{"formula": "CuCmOTe", "sg": "P4/nmm", "xc": "DFT-r2SCAN", "Cm spin moment magnitude (with SOC) [μ_B]": 6.18}
{"formula": "Cs3Y3PuSe8", "sg": "R-3m", "xc": "r²SCAN+rVV10", "size of the spin moment per plutonium atom with spin-orbit interaction included [μ_B]": 3.97}
{"formula": "V2NiPt3", "sg": "Cmmm", "xc": "DFT-r2SCAN", "size of the spin moment per vanadium atom with spin-orbit interaction included [μ_B]": 1.56, "size of the spin moment per nickel atom with spin-orbit interaction included [μ_B]": 0.40}
{"formula": "Cr2Pd3Pt3", "sg": "Pmmm", "xc": "DFT-r2SCAN", "size of the spin moment per chromium atom with spin-orbit interaction included [μ_B]": 3.33}
{"formula": "Pb2IrO6", "sg": "Pnnm", "xc": "DFT-r2SCAN", "size of the spin moment per iridium atom with spin-orbit interaction included [μ_B]": 0.45}
{"formula": "PdCrTe3", "sg": "R-3", "xc": "DFT-r2SCAN", "size of the spin moment per chromium atom with spin-orbit interaction included [μ_B]": 3.20}
{"formula": "Sr2CoNpO6", "sg": "P21/c", "xc": "r²SCAN+U", "size of the spin moment per cobalt atom with spin-orbit interaction included [μ_B]": 2.57, "size of the spin moment per neptunium atom with spin-orbit interaction included [μ_B]": 1.10, "total spin magnetization with SOC [μB per formula unit]": 3.95}
{"formula": "Sr2CuPtO6", "sg": "P21/c", "xc": "DFT-r2SCAN", "size of the spin moment per copper atom with spin-orbit interaction included [μ_B]": 0.84, "size of the spin moment per platinum atom with spin-orbit interaction included [μ_B]": 0.38, "size of the spin moment per oxygen atom with spin-orbit interaction included [μ_B]": 0.22, "total spin magnetization with SOC [μB per formula unit]": 2.71}
{"formula": "La2ScSn", "sg": "P4/mmm", "xc": "DFT-r2SCAN", "size of the spin moment per scandium atom with spin-orbit interaction included [μ_B]": 0.51}
{"formula": "VRh2Pt6", "sg": "C2/m", "xc": "DFT-r2SCAN", "size of the spin moment per vanadium atom with spin-orbit interaction included [μ_B]": 0.70, "size of the spin moment per rhodium atom with spin-orbit interaction included [μ_B]": 0.46, "size of the spin moment per platinum atom with spin-orbit interaction included [μ_B]": 0.13, "total spin magnetization with SOC [μB per formula unit]": 0.90}
{"formula": "SrCmN2", "sg": "R-3m", "xc": "DFT-r2SCAN", "Cm spin moment magnitude (with SOC) [μ_B]": 5.92, "size of the spin moment per nitrogen atom with spin-orbit interaction included [μ_B]": 0.33, "total spin magnetization with SOC [μB per formula unit]": 5.85}
{"formula": "Sc6CoSn2", "sg": "P-62m", "xc": "DFT-r2SCAN", "size of the spin moment per cobalt atom with spin-orbit interaction included [μ_B]": 0.56, "total spin magnetization with SOC [μB per formula unit]": 2.81}
{"formula": "UNpO5", "sg": "C2/c", "xc": "DFT-r2SCAN", "size of the spin moment per uranium atom with spin-orbit interaction included [μ_B]": 0.71, "size of the spin moment per neptunium atom with spin-orbit interaction included [μ_B]": 1.64}
{"formula": "Sr3Co2CmO8", "sg": "Cm", "xc": "r²SCAN+U", "size of the spin moment per cobalt atom with spin-orbit interaction included [μ_B]": 1.68, "Cm spin moment magnitude (with SOC) [μ_B]": 6.21, "total spin magnetization with SOC [μB per formula unit]": 9.83}
{"formula": "K3BiOs2O9", "sg": "P-3m1", "xc": "DFT-r2SCAN", "size of the spin moment per osmium atom with spin-orbit interaction included [μ_B]": 0.36}
{"formula": "Li2MnIrO6", "sg": "C2", "xc": "r²SCAN+U", "size of the spin moment per manganese atom with spin-orbit interaction included [μ_B]": 2.58, "size of the spin moment per iridium atom with spin-orbit interaction included [μ_B]": 1.01, "size of the spin moment per oxygen atom with spin-orbit interaction included [μ_B]": 0.19}